First-principles data

Q: What does r²SCAN give for Ir$_{2}$MgSn (Fm$\bar{3}$m)?
A: The 5d orbital population per Ir atom (occupied states) is 8.4, the occupied Ir 5d band center relative to the Fermi level is -3.42 eV, the 5s orbital population per Sn atom (occupied states) is 1.3, the occupied Sn 5s band center relative to the Fermi level is -9.67 eV, the 5p orbital population per Sn atom (occupied states) is 2.9 and the occupied Sn 5p band center relative to the Fermi level is -5.35 eV.

Task: estimate the r²SCAN result for GdY2PtAu2In3 (Amm2).
Answer: 5d orbital population per Gd atom (occupied states) 2.2, occupied Gd 5d band center relative to the Fermi level -2.52 eV, 4f orbital population per Gd atom (occupied states) 7.1, occupied Gd 4f band center relative to the Fermi level -5.58 eV, 4d orbital population per Y atom (occupied states) 2.1 and occupied Y 4d band center relative to the Fermi level -2.47 eV

Task: estimate the r²SCAN result for GaGeO$_{3}$ (P$\bar{3}$1m).
Answer: 4s orbital population per Ga atom (occupied states) 0.5, barycentre of the filled part of the Ga 4s band referenced to the valence band edge E$_{v}$ -6.25 eV, 4p orbital population per Ga atom (occupied states) 0.7, barycentre of the filled part of the Ga 4p band referenced to the valence band edge E$_{v}$ -4.25 eV, 4s orbital population per Ge atom (occupied states) 0.8 and barycentre of the filled part of the Ge 4s band referenced to the valence band edge E$_{v}$ -7.49 eV

Task: estimate the r²SCAN result for MgAu2Zn3 (Immm).
Answer: 5d orbital population per Au atom (occupied states) 9.8, occupied Au 5d band center relative to the Fermi level -5.19 eV, 3d orbital population per Zn atom (occupied states) 10 and occupied Zn 3d band center relative to the Fermi level -7.63 eV

Task: estimate the r²SCAN result for La$_{2}$Rh$_{2}$Sb (P4/mbm).
Answer: 5s orbital population per Sb atom (occupied states) 1.5, occupied Sb 5s band center relative to the Fermi level -9.57 eV, 5p orbital population per Sb atom (occupied states) 3.5 and occupied Sb 5p band center relative to the Fermi level -3.01 eV

Task: estimate the r²SCAN result for Ag$_{2}$PS$_{3}$ (P2$_{1}$2$_{1}$2$_{1}$).
Answer: 4d orbital population per Ag atom (occupied states) 9.9, barycentre of the filled part of the Ag 4d band referenced to the valence band edge E$_{v}$ -3.33 eV, 3p orbital population per P atom (occupied states) 2.9, 3p orbital population per S atom (occupied states) 4.7 and barycentre of the filled part of the S 3p band referenced to the valence band edge E$_{v}$ -3.35 eV

Q: What does r²SCAN give for Ti2GeO6 (Ibam)?
A: The 3d orbital population per Ti atom (occupied states) is 2.0, the barycentre of the filled part of the Ti 3d band referenced to the valence band edge E$_{v}$ is -2.38 eV, the 4s orbital population per Ge atom (occupied states) is 0.5, the barycentre of the filled part of the Ge 4s band referenced to the valence band edge E$_{v}$ is -6.58 eV, the 4p orbital population per Ge atom (occupied states) is 0.9 and the barycentre of the filled part of the Ge 4p band referenced to the valence band edge E$_{v}$ is -3.62 eV.

Q: What does r2SCAN+rVV10 give for Al$_{2}$Rb$_{4}$S$_{5}$ (Pna2$_{1}$)?
A: The 4p orbital population per Rb atom (occupied states) is 6.0, the barycentre of the filled part of the Rb 4p band referenced to the valence band edge E$_{v}$ is -10.14 eV, the 3p orbital population per Al atom (occupied states) is 1.7, the 3p orbital population per S atom (occupied states) is 5.1 and the barycentre of the filled part of the S 3p band referenced to the valence band edge E$_{v}$ is -1.31 eV.

Task: estimate the r²SCAN result for As$_{3}$Zr$_{4}$ (I$\bar{4}$3d).
Answer: 4d orbital population per Zr atom (occupied states) 3.2, occupied Zr 4d band center relative to the Fermi level -2.68 eV, 4s orbital population per As atom (occupied states) 1.5, occupied As 4s band center relative to the Fermi level -12.06 eV, 4p orbital population per As atom (occupied states) 3.7 and occupied As 4p band center relative to the Fermi level -4.20 eV

Task: estimate the r²SCAN result for AuScZn$_{2}$ (Fm$\bar{3}$m).
Answer: 3d orbital population per Sc atom (occupied states) 2.5, occupied Sc 3d band center relative to the Fermi level -2.20 eV, 5d orbital population per Au atom (occupied states) 9.7, occupied Au 5d band center relative to the Fermi level -5.30 eV, 3d orbital population per Zn atom (occupied states) 9.9 and occupied Zn 3d band center relative to the Fermi level -7.86 eV

Q: What does r2SCAN+rVV10 give for CeCs$_{2}$Pd$_{3}$S$_{6}$ (Fmmm)?
A: The 5p orbital population per Cs atom (occupied states) is 6.0, the barycentre of the filled part of the Cs 5p band referenced to the valence band edge E$_{v}$ is -7.75 eV, the 5d orbital population per Ce atom (occupied states) is 2.2, the 4f orbital population per Ce atom (occupied states) is 1.0, the barycentre of the filled part of the Ce 4f band referenced to the valence band edge E$_{v}$ is -0.82 eV and the 4d orbital population per Pd atom (occupied states) is 8.8.

Q: What does r²SCAN give for Li3TlPa4S12 (Im-3)?
A: The 6s orbital population per Tl atom (occupied states) is 1.9, the barycentre of the filled part of the Tl 6s band referenced to the valence band edge E$_{v}$ is -3.12 eV, the 6p orbital population per Tl atom (occupied states) is 0.7, the 6d orbital population per Pa atom (occupied states) is 2.7, the 5f orbital population per Pa atom (occupied states) is 1.7 and the barycentre of the filled part of the Pa 5f band referenced to the valence band edge E$_{v}$ is -1.04 eV.

Q: What does r²SCAN give for NaUP3O11 (P21/c)?
A: The 2p orbital population per O atom (occupied states) is 4.8 and the barycentre of the filled part of the O 2p band referenced to the valence band edge E$_{v}$ is -2.71 eV.

Q: What does r²SCAN give for LiAl(PO4)(OH) (P-1)?
A: The 3p orbital population per Al atom (occupied states) is 0.7, the barycentre of the filled part of the Al 3p band referenced to the valence band edge E$_{v}$ is -4.98 eV, the 1s orbital population per H atom (occupied states) is 0.3, the barycentre of the filled part of the H 1s band referenced to the valence band edge E$_{v}$ is -5.65 eV, the 3p orbital population per P atom (occupied states) is 1.1 and the barycentre of the filled part of the P 3p band referenced to the valence band edge E$_{v}$ is -5.26 eV.

Task: estimate the r²SCAN result for AgAu4Zn4 (I4/m).
Answer: 4d orbital population per Ag atom (occupied states) 9.9, occupied Ag 4d band center relative to the Fermi level -4.94 eV, 5d orbital population per Au atom (occupied states) 9.8, occupied Au 5d band center relative to the Fermi level -4.90 eV, 3d orbital population per Zn atom (occupied states) 10 and occupied Zn 3d band center relative to the Fermi level -7.84 eV

Task: estimate the r2SCAN+rVV10 result for AcAu$_{2}$RbSb$_{2}$ (P$\bar{3}$m1).
Answer: 4p orbital population per Rb atom (occupied states) 6.0, occupied Rb 4p band center relative to the Fermi level -12.12 eV, 6d orbital population per Ac atom (occupied states) 2.1, 5f orbital population per Ac atom (occupied states) 0.5, occupied Ac 5f band center relative to the Fermi level -3.33 eV and 5d orbital population per Au atom (occupied states) 9.6

Q: What does r2SCAN+U give for CrLi$_{4}$O$_{12}$W$_{3}$ (P1)?
A: The 3d orbital population per Cr atom (occupied states) is 4.0, the barycentre of the filled part of the Cr 3d band referenced to the valence band edge E$_{v}$ is -3.25 eV, the 5d orbital population per W atom (occupied states) is 3.1, the barycentre of the filled part of the W 5d band referenced to the valence band edge E$_{v}$ is -5.96 eV, the 2p orbital population per O atom (occupied states) is 5.0 and the barycentre of the filled part of the O 2p band referenced to the valence band edge E$_{v}$ is -4.42 eV.

Task: estimate the r²SCAN result for Mg$_{2}$NiSi$_{2}$ (C2/m).
Answer: 3d orbital population per Ni atom (occupied states) 9.0, occupied Ni 3d band center relative to the Fermi level -2.58 eV, 3p orbital population per Si atom (occupied states) 3.6 and occupied Si 3p band center relative to the Fermi level -3.61 eV

Task: estimate the r²SCAN result for La$_{8}$Rh$_{3}$Ru$_{2}$ (C2/m).
Answer: 4d orbital population per Rh atom (occupied states) 8.4 and occupied Rh 4d band center relative to the Fermi level -2.62 eV

Q: What does r²SCAN give for AgSc$_{5}$Zn$_{4}$ (P4/mmm)?
A: The 3d orbital population per Sc atom (occupied states) is 2.1, the occupied Sc 3d band center relative to the Fermi level is -1.60 eV, the 4d orbital population per Ag atom (occupied states) is 9.7, the occupied Ag 4d band center relative to the Fermi level is -5.36 eV, the 3d orbital population per Zn atom (occupied states) is 9.9 and the occupied Zn 3d band center relative to the Fermi level is -7.25 eV.

Task: estimate the r²SCAN result for AgO$_{8}$RuS$_{2}$ (C2/m).
Answer: 2p orbital population per O atom (occupied states) 4.8 and barycentre of the filled part of the O 2p band referenced to the valence band edge E$_{v}$ -5.16 eV

Q: What does r²SCAN give for BiFeIO$_{6}$ (P$\bar{3}$1c)?
A: The 5p orbital population per I atom (occupied states) is 1.7, the barycentre of the filled part of the I 5p band referenced to the valence band edge E$_{v}$ is -7.79 eV, the 2p orbital population per O atom (occupied states) is 4.9 and the barycentre of the filled part of the O 2p band referenced to the valence band edge E$_{v}$ is -4.28 eV.

Q: What does r2SCAN+rVV10 give for La$_{8}$SSn$_{3}$Te$_{4}$ (R$\bar{3}$m)?
A: The 5p orbital population per Sn atom (occupied states) is 3.0, the occupied Sn 5p band center relative to the Fermi level is -1.34 eV, the 5s orbital population per Te atom (occupied states) is 1.6, the occupied Te 5s band center relative to the Fermi level is -11.90 eV, the 5p orbital population per Te atom (occupied states) is 4.4 and the occupied Te 5p band center relative to the Fermi level is -3.62 eV.

Q: What does r2SCAN+U give for BaCoLaO$_{6}$Ta (Cm)?
A: The 5p orbital population per Ba atom (occupied states) is 5.9, the barycentre of the filled part of the Ba 5p band referenced to the valence band edge E$_{v}$ is -10.75 eV, the 5d orbital population per La atom (occupied states) is 1.1, the barycentre of the filled part of the La 5d band referenced to the valence band edge E$_{v}$ is -3.25 eV, the 4f orbital population per La atom (occupied states) is 0.2 and the barycentre of the filled part of the La 4f band referenced to the valence band edge E$_{v}$ is -2.34 eV.

Q: What does r²SCAN give for Ge$_{4}$Rh$_{7}$Y$_{3}$ (C2/m)?
A: The 4p orbital population per Ge atom (occupied states) is 2.8 and the occupied Ge 4p band center relative to the Fermi level is -3.74 eV.

Task: estimate the r2SCAN+rVV10 result for Ba$_{2}$PPd (P2$_{1}$/m).
Answer: 5p orbital population per Ba atom (occupied states) 6.0, occupied Ba 5p band center relative to the Fermi level -14.16 eV, 4d orbital population per Pd atom (occupied states) 9.5, occupied Pd 4d band center relative to the Fermi level -3.18 eV, 3p orbital population per P atom (occupied states) 4.6 and occupied P 3p band center relative to the Fermi level -2.70 eV

Q: What does r²SCAN give for HfInScZn (P4mm)?
A: The 5s orbital population per In atom (occupied states) is 1.1, the occupied In 5s band center relative to the Fermi level is -6.27 eV, the 5p orbital population per In atom (occupied states) is 2.5 and the occupied In 5p band center relative to the Fermi level is -2.98 eV.

Q: What does r2SCAN+rVV10 give for CH$_{3}$LaO$_{7}$S (P4$_{3}$)?
A: The 5d orbital population per La atom (occupied states) is 1.1, the barycentre of the filled part of the La 5d band referenced to the valence band edge E$_{v}$ is -3.78 eV, the 4f orbital population per La atom (occupied states) is 0.2, the barycentre of the filled part of the La 4f band referenced to the valence band edge E$_{v}$ is -2.40 eV, the 1s orbital population per H atom (occupied states) is 0.5 and the barycentre of the filled part of the H 1s band referenced to the valence band edge E$_{v}$ is -5.99 eV.

Q: What does r²SCAN give for N$_{2}$O$_{2}$Sr$_{2}$U (I4/mmm)?
A: The 2p orbital population per N atom (occupied states) is 3.9 and the barycentre of the filled part of the N 2p band referenced to the valence band edge E$_{v}$ is -2.40 eV.

Q: What does r2SCAN+U+rVV10 give for Na2Mn3Br8 (R-3m)?
A: The 3d orbital population per Mn atom (occupied states) is 5.2, the barycentre of the filled part of the Mn 3d band referenced to the valence band edge E$_{v}$ is -3.21 eV, the 4p orbital population per Br atom (occupied states) is 5.6 and the barycentre of the filled part of the Br 4p band referenced to the valence band edge E$_{v}$ is -2.02 eV.

Q: What does r2SCAN+rVV10 give for C$_{12}$H$_{13}$CsO$_{9}$ (P$\bar{1}$)?
A: The 2p orbital population per O atom (occupied states) is 4.7 and the barycentre of the filled part of the O 2p band referenced to the valence band edge E$_{v}$ is -3.85 eV.

Q: What does r²SCAN give for Ba1 F1 Nb4 O5 (P4/mmm)?
A: The 2p orbital population per F atom (occupied states) is 5.6 and the occupied F 2p band center relative to the Fermi level is -8.52 eV.